{"formula": "Ta4C3", "sg": "R3m", "xc": "the bands' velocities (r²SCAN, with PBEsol's spin-orbit correction)", "Drude plasma frequency from r2SCAN, SOC-corrected where applicable [eV]": 1.84}
{"formula": "ordered Hf0.5Ti0.5W2", "sg": "F-43m", "xc": "the bands' velocities (r²SCAN, with PBEsol's spin-orbit correction)", "Drude plasma frequency from r2SCAN, SOC-corrected where applicable [eV]": 4.54}
{"formula": "C15 TaV2", "sg": "Fd-3m", "xc": "the bands' velocities (r²SCAN, with PBEsol's spin-orbit correction)", "Drude plasma frequency from r2SCAN, SOC-corrected where applicable [eV]": 2.99}
{"formula": "CrSi2-type HfSn2", "xc": "the bands' velocities (r²SCAN, with PBEsol's spin-orbit correction)", "Drude plasma frequency from r2SCAN, SOC-corrected where applicable [eV]": 4.60}
{"formula": "YIrGe", "sg": "Pnma", "xc": "the bands' velocities (r²SCAN, with PBEsol's spin-orbit correction)", "Drude plasma frequency from r2SCAN, SOC-corrected where applicable [eV]": 2.50}
{"formula": "Sc5SbSe5", "sg": "Cm", "case": "spin-orbit: if heavy", "xc": "the bands' velocities (r²SCAN, with PBEsol's spin-orbit correction)", "Drude plasma frequency from r2SCAN, SOC-corrected where applicable [eV]": 3.49}
{"formula": "Th3Pd2Al7", "sg": "R-3m", "xc": "the bands' velocities (r²SCAN, with PBEsol's spin-orbit correction)", "Drude plasma frequency from r2SCAN, SOC-corrected where applicable [eV]": 2.35}
{"formula": "CaGaSn", "sg": "P63/mmc", "xc": "the bands' velocities (r²SCAN, with PBEsol's spin-orbit correction)", "Drude plasma frequency from r2SCAN, SOC-corrected where applicable [eV]": 1.68}
{"formula": "La10Sn4O3", "sg": "I4/mmm", "xc": "the bands' velocities (r²SCAN, with PBEsol's spin-orbit correction)", "Drude plasma frequency from r2SCAN, SOC-corrected where applicable [eV]": 3.12}
{"formula": "Sc4GeTe3", "sg": "C2/m", "case": "spin-orbit: if heavy", "xc": "the bands' velocities (r²SCAN, with PBEsol's spin-orbit correction)", "Drude plasma frequency from r2SCAN, SOC-corrected where applicable [eV]": 3.14}
{"formula": "TiW7", "sg": "Im-3m", "xc": "the bands' velocities (r²SCAN, with PBEsol's spin-orbit correction)", "Drude plasma frequency from r2SCAN, SOC-corrected where applicable [eV]": 5.26}
{"formula": "Sc3MgIr2", "sg": "P4/mmm", "xc": "the bands' velocities (r²SCAN, with PBEsol's spin-orbit correction)", "Drude plasma frequency from r2SCAN, SOC-corrected where applicable [eV]": 3.90}
{"formula": "HfTa2C3", "sg": "P-3m1", "case": "spin-orbit: if heavy", "xc": "the bands' velocities (r²SCAN, with PBEsol's spin-orbit correction)", "Drude plasma frequency from r2SCAN, SOC-corrected where applicable [eV]": 6.14}
{"formula": "Tl7Pb5", "sg": "Pmm2", "xc": "the bands' velocities (r²SCAN, with PBEsol's spin-orbit correction)", "Drude plasma frequency from r2SCAN, SOC-corrected where applicable [eV]": 5.24}
{"formula": "Ca2RhPtP2", "sg": "Pmc21", "xc": "the bands' velocities (r²SCAN, with PBEsol's spin-orbit correction)", "Drude plasma frequency from r2SCAN, SOC-corrected where applicable [eV]": 2.54}
{"formula": "Zr4AsTe5", "sg": "C2/m", "case": "spin-orbit: if heavy", "xc": "the bands' velocities (r²SCAN, with PBEsol's spin-orbit correction)", "Drude plasma frequency from r2SCAN, SOC-corrected where applicable [eV]": 1.93}